Simulation summary

| formula | symmetry | method | electron occupation of the 3d subshell per vanadium atom | V 3d-band center vs. EF (occupied states) [eV] | electron occupation of the 4d subshell per palladium atom | Pd 4d-band center vs. EF (occupied states) [eV] | electron occupation of the 3p subshell per aluminum atom | Al 3p-band center vs. EF (occupied states) [eV] |
|---|---|---|---|---|---|---|---|---|
| Al1 Pd14 V1 | P4/mmm, no. 123 | DFT-r2SCAN | 3.6 | -2.10 | 9.3 | -2.73 | 2.0 | -4.00 |